surface reaction CH2C(O)CHC(CH)O(ads) + O(ads) → CHC(O)CHC(CH)O(ads) + OH(ads) on Ir(100) by RPBE//rev-vdW-DF2 (remark: not checked against measurements) -> ΔrE for separately adsorbed species -0.21 eV
ferroelectric orthorhombic hafnium oxide, Al–Sc complex (Al_Hf–Sc_Hf), charge -1, spin 1/2, about C1 symmetry, nucleus: O with 1 Al at 1.99 Å and 2 Hf at 2.05 to 2.17 Å, 2.32 Å from the atom with the most spin by PBEsol on HSE06 geometries (remark: this charge is never the stable one; the electron may be partly the host's own) -> isotropic ¹⁷O HFCC -31.7 MHz, axial component of the ¹⁷O hyperfine tensor, (A∥ − A_iso)/2 -38.6 MHz, ¹⁷O NQCC -2.97 MHz, net unpaired spin inside the atomic Voronoi polyhedron 0.246 electrons
alpha-quartz silica, C–vacancy complex (C_Si–V_O), net spin 0 μB at charge -2 and 1 μB at charge -3, in a metastable form at charge -2 by DD-r2SCAN (remark: it has rearranged away from the named sites; an unsure charge correction; one vibration describes it poorly; from an extrapolated curve; such values missed their lab check) -> S (q = -3, from the q = -2 geometry) 220
the aqueous cleavage of the Si-C bond of SiF3-CH2SiH3 (a cluster model of SiC or SiCO) by H3PO4, 3 further explicit waters, etchant at 1 mol/L, associative path by PBE0-D3(BJ)/SMD//B3LYP-D4 (remark: this method missed its lab check) -> ΔGRC relative to isolated reactants (T = 25 °C) 29.9 kJ/mol, Gibbs energy of the first transition state relative to the separated reactants (2 Si-O bonds form, 25 °C) 86.8 kJ/mol, relative Gibbs energy of the intermediate adduct (25 °C, separated reactants taken as zero) 62.6 kJ/mol, G(TS2) − ΣG(isolated reactants) for Si–C bond breaking with H transfer at 25 °C 148.6 kJ/mol, ΔG of the product complex vs. separated reactants (25 °C) -52.6 kJ/mol
the reaction HCOOH* → COOH* + H* on Ru(10-15) precovered with 1.2 chd per nm², 1.69 nm² cell, chd: 1,3-cyclohexadiene by optB88-vdW//rev-vdW-DF2 (remark: the same calculation in rev-vdW-DF2 missed its lab check on clean surfaces' barriers; the clean surface was searched harder than the layer; the saddle is mainly another motion than the bond's breaking; the clean surface's cell may differ in width; the clean surface's value is doubtful) -> coverage-induced shift of the transition-state energy from its clean-surface value, both relative to the gas phase 0.13 eV
Ge(111), with one H on each top Ge atom, after adsorbing 1.6 HCl per nm², reaction HCl(g) → HCl(surface, split or whole), 1.25 nm² cell by rev-vdW-DF2//r2SCAN+rVV10 (remark: r2SCAN+rVV10 missed its lab check on metals; a rebuilt layer, which a real surface needn't reach) -> ΔEr averaged over coverage from 0 to this value -0.14 eV, mean ΔE_rxn from 0.8 nm⁻² up to this coverage -0.29 eV
amorphous In-Ga-Zn oxide (In:Ga:Zn = 3:2:1), O atom (bonded to 4 In at 2.19 to 2.24 Å), defect-free, quenched sample 7 by r2SCAN with semicore states (remark: such values missed their lab check; a learned potential made the glass) -> ¹⁷O quadrupole coupling constant (C_Q) 2.35 MHz
alpha-alumina [R-3c, no. 167], C–Ga complex (C_Al–Ga_Al), charge 0, spin 1/2, about C1 symmetry, nucleus: O with 4 Al at 1.84 to 1.97 Å, 2.57 Å from the atom with the most spin by PBEsol on HSE06 geometries (remark: this charge is never the stable one) -> isotropic ¹⁷O HFCC -6.20 MHz, axial component of the ¹⁷O hyperfine tensor, (A∥ − A_iso)/2 -2.74 MHz, ¹⁷O NQCC 2.44 MHz, net unpaired spin inside the atomic Voronoi polyhedron 0.019 electrons
hydroxylated monoclinic ZrO2 (-111) facet with 4.5 μ-OH groups per nm², surface Zr atom (bonded to 6 O, and to O of the adsorbate; 1.5 Å below the adsorbate-free surface's top heavy atom) beside intact adsorbed tBuCOOH, coverage 0.75 per nm² by PBEsol ΔSCF on r2SCAN+rVV10 geometries (remark: its lab check passed, but had no case like this; at best metastable, as a reacted form is lower; less sure for a transition metal in a compound) -> XPS chemical shift of Zr 3d5/2 from the substrate component -0.10 eV
fluorinated bixbyite In2O3(111), with 10.1 F per nm², recoil ejection of F from the surface, kick along the outward normal to the F atom, which has 2 F-In bonds to the surface and lies 0.39 Å below the highest atom, 1.78 nm² cell at 0 K by r2SCAN molecular dynamics (remark: not checked against measurements; from the kinematics of one elastic head-on hit from behind, so not a sputtering threshold) -> minimum He ion energy needed to transfer the threshold recoil energy 9.15 eV, minimum Ne ion energy needed to transfer the threshold recoil energy 5.26 eV, minimum Ar ion energy needed to transfer the threshold recoil energy 6.02 eV, minimum Kr ion energy needed to transfer the threshold recoil energy 8.73 eV, minimum Xe ion energy needed to transfer the threshold recoil energy 11.9 eV, electron energy at which the maximum energy transfer T_max equals the threshold recoil energy 43.7 keV
amorphous In-Ga-O with In:Ga = 1:5, Ga atom (neighbours O at 1.84, 1.88, 1.94, 1.95 and 2.30 Å; nearest metal Ga at 2.81 Å; 4.32 Å from the defect) at an O vacancy with one H 3.0 Å away (charge 0; as H on metal; the missing O was bonded to 3 Ga; the metals nearest to the vacant site are Ga at 1.6 Å, Ga at 1.8 Å, Ga at 2.2 Å, Ga at 3.5 Å and Ga at 3.5 Å) by r2SCAN (remark: a learned potential made the glass; this form is never the stable one in HSE06) -> integrated s spin density within the atom's PAW sphere 0.004 electrons, atomic p spin population (PAW sphere) 0.003 electrons, net spin of d character in the atom's projector augmented-wave sphere 0.001 electrons
rhombohedral ZnInGaO4 (indium gallium zinc oxide) [R3m, no. 160], Gd on the In site by DD-RSH-CAM (remark: the carriers may be the host's own; a charge may not be stable; a further charge may be stable) -> most positive stable charge 1 e
interstitial H in amorphous In-Sn oxide (In:Sn = 5:1), 155-atom sample no. 3, Fermi level at the conduction band minimum, against ½H2 by HSE06 (relaxed in HSE06) (remark: a learned potential made the glass; not checked against measurements; includes a lasting rearrangement of the glass) -> energy of formation at the most favourable site as a hydroxyl group with two neighbouring trapped electrons (charge -1) -0.06 eV
heavily lead-doped InP (F-43m, 1.2×10²¹ dopant atoms/cm³ on 6.25% of the indium sites), periodic array of neutral dopants, at the undoped r2SCAN+rVV10 lattice, no spin-orbit coupling by HSE06 on r2SCAN geometries (remark: not checked against measurements; its carriers are neither clearly free nor bound) -> VBM shift upon doping, with host-core alignment -0.012 eV, Bloch character retained by the valence band edge 99 %, projection of the VBM state onto Pb 1.3 %, exchange splitting of the valence band maximum (minority minus majority spin) 0.054 eV
gas-phase dissociation SeCl(NHtBu) → SeCl + NHtBu by r2SCAN-D4//ωB97X-D3(BJ) (remark: not checked against measurements) -> BDE at 0 K 2.42 eV
H-terminated Si(100)-(2×1) (one H per dimer atom), band of the bend of CH bonded to two C (mixed with the C-O stretch of O bonded to C and Ir; the higher in wavenumber of 2 such; 2 modes per cell) at the reacting site after the step Si-H* + Ir(acac)3 → Si-Ir(acac)2* + Hacac, 1.2 nm² cell by r2SCAN+rVV10 (remark: the product may have lower forms) -> contribution of the assigned motion to the band 60 %